r2SCAN predicts that Pd$_{8}$In$_{2}$P in P4/mmm, tetragonal has a perceptual lightness L* of 84, a CIELAB a* (+ red, − green) of 0.00, a color parameter b* of 6 and a CIELAB chroma C* of 6.